interstitial H in amorphous In-Ti oxide (In:Ti = 5:1), 155-atom sample no. 1 / HISS + transition-state theory with r²SCAN prefactors (remark: a learned potential made the glass; the activation energy is too high, to judge by measurements on In-Ga-Zn oxides; the highest saddle's energy is only estimated) / activation energy Ea for diffusion of the defect with charge +1 between 100 and 400 °C: 1.61 eV / log10 of the pre-exponential factor of the diffusion coefficient in cm²/s, q = +1, from 100 to 400 °C: -0.1
interstitial H in amorphous In-Sn-Zn oxide (In:Sn:Zn = 4:1:1), mean over samples / r²SCAN + transition-state theory (remark: a learned potential made the glass; the activation energy is too high, to judge by measurements on In-Ga-Zn oxides) / activation energy Ea for diffusion of the defect with charge +1 between 100 and 400 °C: 1.14 eV
interstitial H in amorphous In-Sn-O with an In/Sn atomic ratio of 9/1, structure 3, 153 atoms per cell / HISS + transition-state theory with r²SCAN prefactors (remark: a learned potential made the glass; the activation energy is too high, to judge by measurements on In-Ga-Zn oxides) / activation energy Ea for diffusion of the defect with charge +1 between 100 and 400 °C: 1.32 eV / log10 of the pre-exponential factor of the diffusion coefficient in cm²/s, q = +1, from 100 to 400 °C: -0.5
interstitial H in amorphous Sn-Zn-O with an Sn/Zn atomic ratio of 1/1, structure 2, 155 atoms per cell / HISS + transition-state theory with r²SCAN prefactors (remark: a learned potential made the glass; the activation energy is too high, to judge by measurements on In-Ga-Zn oxides) / activation energy Ea for diffusion of the defect with charge +1 between 100 and 400 °C: 1.17 eV / log10 of the pre-exponential factor of the diffusion coefficient in cm²/s, q = +1, from 100 to 400 °C: -1.9
interstitial H in amorphous In-Si-O with an In/Si atomic ratio of 14/1, structure 2, 152 atoms per cell / HSE06 (relaxed in HSE06) + transition-state theory with r²SCAN prefactors (remark: a learned potential made the glass; the activation energy is too high, to judge by measurements on In-Ga-Zn oxides) / activation energy Ea for diffusion of the defect with charge +1 between 100 and 400 °C: 1.10 eV / log10 of the pre-exponential factor of the diffusion coefficient in cm²/s, q = +1, from 100 to 400 °C: -2.0
interstitial H in a non-crystalline In-Al-Zn mixed oxide (In:Al:Zn = 3:1:2 by moles of metal), structure 1, 154 atoms per cell / HSE06 + transition-state theory with r²SCAN prefactors (remark: a learned potential made the glass; the activation energy is too high, to judge by measurements on In-Ga-Zn oxides) / activation energy Ea for diffusion of the defect with charge +1 between 100 and 400 °C: 1.25 eV / log10 of the pre-exponential factor of the diffusion coefficient in cm²/s, q = +1, from 100 to 400 °C: -1.4
interstitial H in a non-crystalline In-Ga-Zn mixed oxide (In:Ga:Zn = 1:1:4 by moles of metal), structure 4, 156 atoms per cell / HISS + transition-state theory with r²SCAN prefactors (remark: a learned potential made the glass; the activation energy is too high, to judge by measurements) / activation energy Ea for diffusion of the defect with charge +1 between 100 and 400 °C: 1.09 eV / log10 of the pre-exponential factor of the diffusion coefficient in cm²/s, q = +1, from 100 to 400 °C: -1.7